Calculated properties

Formula, Symmetry, Theory, Volume per atom [Å³/atom]
Na3LaPu2Se6, C2/m, r2SCAN+rVV10, 27